Simulation summary

crystal & symmetry & system & method & remark & result \\
\hline
oxygen-deficient Sr-doped rutile TiO₂ (2 Ti-site Sr and 2 O vacancies in 8 f.u.) & - & lowest-energy configuration in the search, zero-stress geometry, symmetry P1, a ≤ b along the parent rutile axes & r2SCAN+rVV10 & this method missed its lab check; the rutile cell is probably only metastable; the rutile cell is partly reconstructed; functionals give different forms of the rutile cell; undoped rutile TiO2 comes out much too soft & fractional soft-mode contribution to ε_ion along c 0.13 \\
W substituting for Ni at the Σ3 (111)[1-10] symmetric tilt grain boundary in CsCl-type NiAl & - & 7.04 solute atoms per nm² & r2SCAN & - & minimum W–Al separation 2.65 angstrom; minimum W–Ni separation 2.67 angstrom; W solute Bader net charge -1.62 e; grain boundary expansion relative to the clean boundary, measured along the boundary normal 0.27 angstrom \\
TiAlN₂ (titanium aluminum nitride) & I4₁/amd & interstitial chlorine atom, another low-energy site, Cl kicks out an N and takes its site, Cl next to 3 Al, 3 Ti and 5 N, host N displaced off lattice sites, 0.24 Å from the nearest ideal N site & RPBE on rescaled r2SCAN geometries & not checked against measurements; the small cell strains the interstitial, raising its energy & ΔE above the r2SCAN lowest-energy site, where Cl has 3 Al, 3 Ti and 5 N neighbors and host N is displaced off its lattice sites, excluding ZPE 0.10 eV \\
cubic BAs & - & bismuth on the arsenic site & HSE06 & - & only stable charge state 0.00 e \\
monoclinic HfO₂ & - & fluorine-lanthanum pair (F_O–La_Hf), lowest-energy configuration for each charge state & DD-r2SCAN & not checked against measurements & Ω_rel for q = -2 with E_F at the valence-band maximum 16.6 Å³; relaxation volume at charge -2, Fermi level at the bottom of the conduction band 14.1 Å³; change in formation energy per unit tensile biaxial strain in the (001) plane for charge state -2 with the Fermi level at the valence band maximum -212 meV/%; slope of defect formation energy vs. tensile strain, uniaxial stress along [100], charge -2, Fermi level at the valence band edge -115 meV/% \\
SiH₃N(CH₃)₂* → SiH₂N(CH₃)₂* + H* step on RhSi(011) with Si termination, MnP prototype, axes b < a < c, and 20.2 Rh per nm² preadsorbed & - & in-plane cell area 1.58 nm² & optB88-vdW//rev-vdW-DF2 & the same calculation in rev-vdW-DF2 missed its lab check on clean surfaces' barriers; the path may rise further; only an estimate, as no saddle converged; a reactant or product has no intact minimum & E_TS relative to the gas-phase reactant -0.60 eV \\
the reaction Al(hfac)Cl2* → Al(hfac)Cl* + Cl* on Al/Cu-terminated θ-CuAl2(101) & - & hfac: hexafluoroacetylacetonate & harmonic transition-state theory on RPBE//rev-vdW-DF2 & the surface itself rearranges; an earlier saddle may be higher; the reactant is unbound in this method, so this means little & log₁₀ of the forward rate constant k_f (s⁻¹) at 200 °C 10.7; log₁₀ of the forward rate constant k_f (s⁻¹) at 300 °C 11.0; log₁₀ of the forward rate constant k_f (s⁻¹) at 400 °C 11.3 \\
SiC & F4̄3m & under [100] uniaxial compressive stress & r2SCAN & - & minimum phonon frequency over q-points commensurate with a small supercell at a compressive strain of 28% (excluding acoustic modes at Γ, imaginary given as negative) 6.64 THz \\
one Au adatom at the A step of Ag(111), the step with a square microfacet & - & - & RPBE & - & energy at the lower step edge relative to the terrace -0.388 eV \\
zircon-type HfSiO₄ & - & boron-silicon pair (B_Si–Si_Hf), charge state 0, total spin 1/2, approximate point group C1 & r2SCAN on HSE06 geometries & a lower, rearranged state exists & sum of B atomic spin populations 0.00 electrons; sum of Hf atomic spin populations -0.01 electrons; sum of O atomic spin populations 1.01 electrons; sum of Si atomic spin populations 0.00 electrons \\
complexation equilibrium [Ba(H₂O)₉]²⁺ + HPO₄²⁻ ⇌ [Ba(HPO₄)(H₂O)₇] + 2 H₂O in water & - & ligand, in any protonation state: phosphate & r2SCAN-D4/SMD//B3LYP-D4 with no outer waters & the same calculation in ωB97M-V/SMD missed its lab check; the method's mean absolute error on like measurements is 10.1 log units & base-10 logarithm of the binding constant K at 25 °C 9.2 \\
gas-phase reaction of IrCl₃ with CH₃CH₂I giving the oxidative-addition product Ir(C₂H₅)Cl₃I & - & - & transition-state theory with Eckart tunneling on PBE0-D3(BJ)//ωB97X-D3(BJ) & the same calculation in ωB97M-V missed its lab check on rates; part of the path wasn't followed, so the barrier may be higher; needs a change of spin, so may be far slower; another path, which needs no crossing of spins, may set the rate; overstated, as the saddle lies below the reactants; may be far slower at low pressure; strong spin-orbit coupling is left out; backside and radical paths weren't searched & log10(k_∞/cm³ molecule⁻¹ s⁻¹) at 100 °C on the singlet surface -12.6; log10(k_∞/cm³ molecule⁻¹ s⁻¹) at 200 °C on the singlet surface -13.3; log10(k_∞/cm³ molecule⁻¹ s⁻¹) at 300 °C on the singlet surface -13.7; log10(k_∞/cm³ molecule⁻¹ s⁻¹) at 400 °C on the singlet surface -14.0 \\
cassiterite (SnO₂) & - & gallium-nitrogen pair (Ga_Sn–N_O), charge +4, C1 symmetry, local vibrational mode: the 2nd highest of 4 found about its light atoms, an asymmetric O-N-O stretch & r2SCAN & its lab check passed, but had no case like this & isotopic shift in harmonic frequency on replacing the defect's ¹⁴N with ¹⁵N -25.6 1/cm; harmonic wavenumber shift Δν for ¹⁸O-for-¹⁶O substitution at one oxygen atom 1.27 Å from the defect's nitrogen -15.9 1/cm \\
water-solvated [Au(C₃H₂O₄)(OH)(H₂O)] complex & - & square planar, singlet, ligand bound by 2 carboxyl O; ligand, in any protonation state: malonate & B3LYP-D4/C-PCM with no outer waters & - & O-H bond distance (most positive H) 0.978 angstrom; zero-point vibrational energy (ZPVE) 248.0 kJ/mol; coordination number of gold 4 \\
a-InGaZnO (In:Ga:Zn = 4:1:1) & - & O atom (bonded to 3 In and 1 Zn; 2.02 Å from the defect) at an O vacancy holding two H (charge +2; as one H on metal and a hydroxyl; the missing O was bonded to 3 In; nearest metals In at 2.1 Å, In at 2.1 Å, In at 2.2 Å, In at 3.0 Å and In at 3.5 Å) & r2SCAN & such values missed their lab check; a learned potential made the glass; the structure isn't a minimum in HSE06; the sign means little, as η is near 1 & C_Q(¹⁷O) 1.96 MHz; EFG asymmetry parameter η 0.97 \\
a-InGaZnO (In:Ga:Zn = 1:4:1) & - & In atom (bonded to 5 O; to 6 O without the defect; 3.09 Å from the defect) at interstitial H (charge -1; as a hydroxyl; nearest metals Zn at 2.4 Å, Ga at 2.5 Å, Zn at 2.6 Å, Ga at 2.6 Å and In at 3.1 Å) & LAK on r2SCAN geometries & such values missed their lab check, which had only other elements; a learned potential made the glass; metals trap two of the electrons, and in HSE06 such forms are almost never as stable as charge +1; includes a lasting rearrangement of the glass & indium-115 quadrupolar coupling C_Q 114 MHz \\
a Si dangling bond (backed by three N) with added H near the interface of Si3N4 on the polar faces of GaN & - & 5.1 Å into the amorphous Si3N4 from interface 2, the N face, (000-1), of GaN against Si3N4 & r2SCAN & one site in one model; a lower structure may be missing; not checked against measurements & H binding energy (positive if bound) relative to interstitial H 1.8 Å into amorphous Si₃N₄, Fermi level at mid-gap of GaN -0.02 eV; energy gained by binding H, relative to interstitial H 1.8 Å into a-Si₃N₄, for E_F at the GaN conduction-band edge 1.16 eV \\
the gas-phase dissociative ionization e⁻ + Zr(tBu)(OMe)3 → Zr(OMe)3 + tBu⁺ + 2 e⁻ & - & - & r2SCAN-D4//ωB97X-D3(BJ) & not checked against measurements & thermodynamic threshold energy at 0 K 9.11 eV \\
monoclinic ZrO2 & P21/c & Cl on O's site next to Nb on Zr's site, charge +1, spin 1/2, on the O site with 3 Zr at a mean 2.09 Å, about C1 symmetry, nucleus: Nb with 6 O at 2.03 to 2.20 Å and 1 Cl at 2.37 Å, part of the defect and with the most spin & PBEsol on HSE06 geometries & transition-metal guests' couplings missed their lab check; much of the isotropic part may be the PAW potential's error; the PAW potential put a test molecule's isotropic part far off; the orbital term is left out, and may be large & A_iso(⁹³Nb) -133 MHz \\
gaseous SbH2Cl & - & name: chlorodihydridoantimony & binary-encounter-Bethe (BEB) theory on G0W0 levels//ωB97X-D3(BJ) & not checked against measurements & total cross section for ionization by electron impact at 100 eV 8.41 Å²; total cross section for ionization by electron impact at 200 eV 6.19 Å²; total cross section for ionization by electron impact at 500 eV 3.42 Å²; total cross section for ionization by electron impact at 1000 eV 2.02 Å² \\
bare (001) surface of C54-TiSi₂ & - & surface Ti atom (bonded to 8 Si, and to F of the adsorbate; level with the adsorbate-free surface's top heavy atom) beside intact adsorbed CF3, adsorption density 0.64 nm⁻² & RPBE ΔSCF on r2SCAN+rVV10 geometries & its lab check passed, but had no case like this; the thin slab distorts; the surface is metastable, as it has a lower form; its calibration, in a metal, may not carry over & Ti 2p3/2 core-level binding energy relative to E_F (calibrated against one experimental peak) 453.94 eV \\
wurtzite ZnO & P63mc & Sn on Zn's site next to a vacancy of Zn, in its lowest form at each charge & HSE06 & not checked against measurements & ε(+2/+1) − E_VBM at ΔV/V = +1.5% (hydrostatic) 0.135 eV; (+2/+1) charge transition level above the VBM at -2% biaxial strain in the (001) plane 0.145 eV; (+2/+1) charge transition level above the VBM at +2% biaxial strain in the (001) plane 0.225 eV; (+2/+1) charge transition level above the VBM at -1% strain under uniaxial stress along [100], most favorable defect orientation 0.089 eV; (+2/+1) charge transition level above the VBM at +1% strain under uniaxial stress along [100], most favorable defect orientation 0.099 eV \\
the gas-phase reaction MoO2(acac)2 + cyclo[NHSiH2NHSiH2] → MoO2(cyclo[NSiH2NHSiH2])(acac) + Hacac & - & second reactant: a molecular model of a silazane ring of two Si; surface modeled: silicon nitride; Hacac: acetylacetone (enol), acac: acetylacetonate & ωB97X-D3(BJ) & a structure keeps a stray imaginary mode & reacting H-N bond distance in reactant 2 1.00 angstrom; BO_Mayer(H–N) of the reacting bond in reactant 2 0.96 \\
clean HfN(100) surface after uptake of 9.8 F atoms/nm² & - & surface area of 0.81 nm² per cell & rev-vdW-DF2//r2SCAN+rVV10 & a rebuilt layer, which a real surface needn't reach; r2SCAN+rVV10's magnetism here may be an artefact & surface work function 5.34 eV; work function change relative to the unmodified surface 2.50 eV \\
NbSi2 & P6222 & Sn migration by the vacancy mechanism, on Si's site, paired with a vacancy of Si & optB86b-vdW on r2SCAN geometries & not checked against measurements & solute–vacancy binding enthalpy at 0 K (positive when the pair is bound) 0.40 eV \\
InF₃(011̄2) facet & - & ligand transfer F* + BBr3 → Br* + BFBr2, which hands Br to a top In atom (originally bonded to 6 F), surface area of 1.17 nm² per cell & HSE06-D3(BJ)//r2SCAN+rVV10 & not checked against measurements & energy of adsorption before the reaction step (negative if bound) -1.70 eV; overall reaction energy, separated reactants to separated products -1.27 eV; final-state energy before desorption, relative to the separated reactants -1.34 eV \\
gaseous Ni(OOH)Cp & - & - & ωB97M-V//ωB97X-D3(BJ) & - & 2S+1 (ground state) 3 \\
MoN (molybdenum nitride) & Pnma & zinc on the molybdenum site, chemical potentials bounded by the elemental phases or spontaneous vacancy formation, competing compounds not considered & PBEsol on r2SCAN geometries & not checked against measurements; the perfect host can distort, which makes this less sure & dissolution energy of Zn from bulk Zn (Mo-rich) 1.54 eV; dissolution energy of Zn from bulk Zn (N-rich) 0.47 eV \\
bare bixbyite In2O3(111) & - & O atom (bonded to H and C, and to In of the surface; donating an H bond to O) of intact adsorbed iPrOH, coverage 0.56 per nm² & r2SCAN ΔSCF on r2SCAN+rVV10 geometries & not checked against measurements & O 1s CLS relative to the O bonded to H and C in gas-phase isopropanol (iPrOH) -0.58 eV; initial-state part of the O 1s shift (relative to O bonded to H and C in gaseous iPrOH) 1.47 eV; final-state (screening) part of the O 1s shift (relative to O bonded to H and C in gaseous iPrOH) -2.05 eV \\
bare Ge(100) p(2×2) surface with tilted dimers & - & N atom (bonded to 3 H, and to Ge of the surface) of intact adsorbed NH3, adsorption density 0.78 nm⁻² & r2SCAN on r2SCAN+rVV10 geometries & - & atoms-in-molecules (AIM) charge on N in the ground state -1.25 e; Q_Bader of N (final state, incl. core-hole charge) -1.31 e; Bader electrons gained by the adsorbate upon core-hole creation (overestimates the charge transfer) 0.30 \\
an adlayer of NH2 on Al-terminated Ni2Al3(10-11) & - & 1.21 nm² cell & RPBE//rev-vdW-DF2 & not checked against measurements; the surface itself rearranges & mean formation energy per adsorbate at 10.8 per nm², against NH₃(g) and H₂(g) -0.47 eV; mean formation energy per adsorbate at 11.6 per nm², against NH₃(g) and H₂(g) -0.36 eV; mean formation energy per adsorbate at 13.2 per nm², against NH₃(g) and H₂(g) -0.19 eV \\
amorphous InGaO_x (In/Ga = 1/2) & - & Ga atom (bonded to 4 O at 1.81 to 1.89 Å), sample 6, generated by quenching, no defect introduced & LAK on r2SCAN geometries & such values missed their lab check; a learned potential made the glass & ⁷¹Ga quadrupolar coupling constant C_Q 20.3 MHz \\